First-principles data

rSCAN gives a sheet of lead iodide (PbI₂) (in-plane ε_xx = ε_yy = +0.5%) an electron affinity of 3.9 eV.
DFT (PBEsol) gives a sheet of GST124 (GeSb₂Te₄) (uniaxial ε = -1% along the shortest lattice translation) (remark: doubtful) an electron affinity of 4.6 eV.
hybrid DFT (HSE06) gives a sheet of Ge2SeTe (+3% uniaxial strain along a shortest lattice vector) (remark: doubtful) an electron affinity of 3.6 eV.
hybrid DFT (HSE06) gives a sheet of Ge2Bi2Se5 an electron affinity of 4.8 eV.
DFT (PBEsol) predicts that a sheet of NbSe₂Cl₂ (uniaxially strained in-plane by -2%, normal to a shortest lattice vector) has an electron affinity of 4.2 eV.
HSE06@PBE gives a sheet of PtO2 (on the lattice of SnO2) an electron affinity of 5.1 eV.
hybrid DFT (HSE06) predicts that a sheet of NpSO5 (+3.6% biaxial strain in its plane) has an electron affinity of 5.5 eV.
hybrid DFT (HSE06) predicts that a sheet of Sn₂SeTe (in-plane ε_xx = ε_yy = +2.4%) has an electron affinity of 3.5 eV.
MS2 gives a sheet of zirconium disulfide (ZrS₂) (at the lattice parameters of SnS₂) an electron affinity of 5.3 eV.